Computed values

When K1 S2 Zr1 (space group P6_3/mmc) is calculated with r²SCAN, the mass density is 3.59 g/cm3, the formation energy with respect to competing phases is 5 meV/atom, the crystal binding energy relative to isolated atoms is 4.87 eV atom⁻¹ and the DOS at the Fermi level is 0.41 per eV per atom. When Al3 Co1 O6 (space group R3) is calculated with r²SCAN, the mass density is 4.60 g/cm3, the formation energy with respect to competing phases is 24 meV/atom and the crystal binding energy relative to isolated atoms is 6.04 eV atom⁻¹. When Ba1 Br2 I1 (space group C2/m) is calculated with r2SCAN+rVV10, the mass density is 4.29 g/cm3, the formation energy with respect to competing phases is 72 meV/atom and the crystal binding energy relative to isolated atoms is 3.51 eV atom⁻¹. When I1 O2 Ta1 (space group Cmcm) is calculated with r2SCAN+rVV10, the mass density is 7.41 g/cm3, the formation energy with respect to competing phases is -22 meV/atom and the crystal binding energy relative to isolated atoms is 6.25 eV atom⁻¹. When TiOF (titanium(III) oxyfluoride) (space group P4/mmm) is calculated with r2SCAN+U, the mass density is 4.09 g/cm3, the formation energy with respect to competing phases is 50 meV/atom and the DOS at the Fermi level is 0.07 per eV per atom. As measured, TiOF (rutile, P42/mnm) has a density of 4.22 g/cm³ (X-ray density, X-ray cell). When Mg3In (space group Fm-3m) is calculated with r²SCAN, the mass density is 3.50 g/cm3, the crystal binding energy relative to isolated atoms is 1.94 eV atom⁻¹ and the DOS at the Fermi level is 0.344 per eV per atom. When Br1 Ge4 La3 (space group P-4m2) is calculated with r2SCAN+rVV10, the mass density is 6.09 g/cm3, the formation energy with respect to competing phases is 56 meV/atom, the crystal binding energy relative to isolated atoms is 4.90 eV atom⁻¹ and the DOS at the Fermi level is 0.20 per eV per atom. We ran r²SCAN on Au2 Ba3 O6 (space group Pmmm) and found that its mass density is 7.47 g/cm3 and its crystal binding energy relative to isolated atoms is 4.56 eV atom⁻¹. When Co1 P1 Ta4 (space group P4/mcc) is calculated with r²SCAN, the mass density is 14.58 g/cm3, the formation energy with respect to competing phases is 108 meV/atom, the crystal binding energy relative to isolated atoms is 7.13 eV atom⁻¹ and the DOS at the Fermi level is 0.49 per eV per atom. When Cs1 Li1 Te3 Zr1 (space group Cmcm) is calculated with r²SCAN, the mass density is 5.01 g/cm3, the formation energy with respect to competing phases is 8 meV/atom and the crystal binding energy relative to isolated atoms is 3.67 eV atom⁻¹. When ZrCl4 (zirconium tetrachloride) (space group Pca2_1) is calculated with r2SCAN+rVV10, the mass density is 2.85 g/cm3, the formation energy with respect to competing phases is -430 meV/atom and the crystal binding energy relative to isolated atoms is 4.41 eV atom⁻¹. As measured, ZrCl4 (P2/c) has a cohesive energy of 4.28 eV per atom (heats of formation). As measured, ZrCl4 (monoclinic, P2/c) has a density of 2.8 g/cm³. We ran r²SCAN on NaBiCl4 (sodium tetrachlorobismuthate) (space group P-1) and found that its mass density is 3.88 g/cm3, its formation energy with respect to competing phases is 6 meV/atom and its crystal binding energy relative to isolated atoms is 2.90 eV atom⁻¹. When LaAlGe (lanthanum aluminum germanide) (space group I4_1md) is calculated with r2SCAN+rVV10, the mass density is 5.66 g/cm3, the formation energy with respect to competing phases is -81 meV/atom, the crystal binding energy relative to isolated atoms is 4.83 eV atom⁻¹ and the DOS at the Fermi level is 0.11 per eV per atom. When HgIBr (mercury(II) bromide iodide) (space group P4_2mc) is calculated with r2SCAN+D4, the mass density is 6.06 g/cm3 and the formation energy with respect to competing phases is 24 meV/atom. We ran r²SCAN on Ce2ON2 (space group P-3m1) and found that its mass density is 7.36 g/cm3, its formation energy with respect to competing phases is 8 meV/atom and its crystal binding energy relative to isolated atoms is 6.30 eV atom⁻¹. When Ag2 Cs1 O4 V1 (space group I-42m) is calculated with r²SCAN, the mass density is 5.76 g/cm3, the formation energy with respect to competing phases is 36 meV/atom and the crystal binding energy relative to isolated atoms is 4.42 eV atom⁻¹. We ran r2SCAN+rVV10 on AlAsSe3 (space group Cmc21) and found that its mass density is 4.57 g/cm3, its formation energy with respect to competing phases is 50 meV/atom and its crystal binding energy relative to isolated atoms is 3.50 eV atom⁻¹. We ran r2SCAN+rVV10 on As4 Cd1 Mg1 Si2 (space group P222_1) and found that its mass density is 4.36 g/cm3, its formation energy with respect to competing phases is 0 meV/atom and its crystal binding energy relative to isolated atoms is 3.43 eV atom⁻¹. When Cs1 Sb1 Se4 (space group C2/c) is calculated with r2SCAN+rVV10, the mass density is 4.72 g/cm3 and the crystal binding energy relative to isolated atoms is 2.89 eV atom⁻¹. We ran r2SCAN+rVV10 on Na1 Sb1 Se2 (space group Cc) and found that its mass density is 4.62 g/cm3 and its crystal binding energy relative to isolated atoms is 3.07 eV atom⁻¹. Measurements on Na1 Sb1 Se2 (β, NaCl type, high-temperature modification, Fm-3m) find a density of 4.68 g/cm³ (directly measured, not X-ray density). We ran r²SCAN on TbNi2CuSi6 (space group P4/nmm) and found that its mass density is 5.67 g/cm3, its formation energy with respect to competing phases is 92 meV/atom and its DOS at the Fermi level is 0.27 per eV per atom. We ran r²SCAN on BaTa2O6 (barium metatantalate) (space group Pbam) and found that its mass density is 7.92 g/cm3 and its crystal binding energy relative to isolated atoms is 7.17 eV atom⁻¹. As measured, BaTa2O6 (hexagonal, P6/mmm) has a density of 7.65 g/cm³ (experimental density). When SbOBr (antimony oxybromide) (space group P4/nmm) is calculated with vdW-DF3-opt2, the mass density is 6.04 g/cm3 and the formation energy with respect to competing phases is -23 meV/atom. We ran r2SCAN+rVV10 on K2 Si1 Te4 (space group P-1) and found that its mass density is 3.88 g/cm3 and its crystal binding energy relative to isolated atoms is 3.05 eV atom⁻¹. We ran r²SCAN on beta-potassium bismuth sulfide and found that its mass density is 4.75 g/cm3 and its formation energy with respect to competing phases is -70 meV/atom. We ran r2SCAN+rVV10 on Cl1 Sb2 Te1 (space group R-3m) and found that its mass density is 5.23 g/cm3, its formation energy with respect to competing phases is 36 meV/atom and its crystal binding energy relative to isolated atoms is 2.74 eV atom⁻¹. When In7 Pt2 Y1 (space group I4/mmm) is calculated with r²SCAN, the mass density is 9.32 g/cm3, the formation energy with respect to competing phases is -12 meV/atom, the crystal binding energy relative to isolated atoms is 3.82 eV atom⁻¹ and the DOS at the Fermi level is 0.30 per eV per atom. When H3 Sc1 Zr1 (space group R-3m) is calculated with r²SCAN, the mass density is 4.35 g/cm3, the crystal binding energy relative to isolated atoms is 3.95 eV atom⁻¹ and the DOS at the Fermi level is 0.447 per eV per atom. We ran r²SCAN on Rh1 Sr1 Tl3 (space group I4mm) and found that its mass density is 9.56 g/cm3, its formation energy with respect to competing phases is 43 meV/atom, its crystal binding energy relative to isolated atoms is 2.95 eV atom⁻¹ and its DOS at the Fermi level is 0.48 per eV per atom. We ran r²SCAN on As1 Ca2 Pd1 (space group Fm-3m) and found that its mass density is 4.92 g/cm3, its formation energy with respect to competing phases is 196 meV/atom, its crystal binding energy relative to isolated atoms is 3.72 eV atom⁻¹ and its DOS at the Fermi level is 0.28 per eV per atom. When Ag1 Te3 (space group Im-3m) is calculated with r²SCAN, the mass density is 7.13 g/cm3, the formation energy with respect to competing phases is 28 meV/atom, the crystal binding energy relative to isolated atoms is 2.43 eV atom⁻¹ and the DOS at the Fermi level is 0.63 per eV per atom. When Li2VO3 (space group C2/c) is calculated with r2SCAN+U, the mass density is 3.12 g/cm3 and the formation energy with respect to competing phases is 12 meV/atom.